Simulation summary

| crystal | space group | system | method | remark | magnetic moment [μB per atom] |
|---|---|---|---|---|---|
| Au2Co2O6Te | C2/m | +3% (010) biaxial strain | HSE06 | - | 0.55 |
| Co3Fe3MnPt | P4mm | - | PBEsol | not the ground state | 1.92 |
| CuFeO6Sb2 | R3 | - | LDA+U | - | 0.50 |
| Se6TiVZr | Cm | - | r2SCAN+D3(BJ) | - | 0.14 |
| Al2CoIr | P4/mmm | - | WC | - | 0.05 |
| Fe3NiO6 | Cmmm | -4.5% [001] uniaxial strain | r²SCAN | doubtful | 0.52 |
| α-O4Sr2V | I4/mmm | +1.5% (001) biaxial strain | LAK | - | 0.14 |
| CrCu3 | Pmmn | - | PBEsol+SOC | not the ground state | 0.85 |